DFT results

cubic Ba₆SnGeO₂ in Fm3̄m / MACE-MPA-0 (machine-learned potential) (remark: doubtful: the cell and its end members may not have kept one structure) / enthalpy of mixing ΔH_mix from the Pm3̄m end members Ba₃SnO and Ba₃GeO: -0.970 meV per atom